DFT results

Crystal & System & Functional & Principal ¹³C hyperfine coupling constant of smallest magnitude [MHz] & Principal ¹³C hyperfine coupling constant of intermediate magnitude [MHz] & Largest-magnitude principal component of the carbon-13 HFC tensor [MHz] & Core-polarization contribution to the ¹³C isotropic hyperfine coupling constant [MHz] \\
\hline
β-SiC & complex of a carbon-on-silicon antisite defect and a missing silicon atom (CSi–VSi), 3C polytype, charge -1, spin 3/2, about Cs symmetry, nucleus: C with 1 C at 1.57 Å and 2 Si at 1.89 Å, with the most spin & DFT-HSE06 & 22.1 & 23.2 & 87.5 & -25.3 \\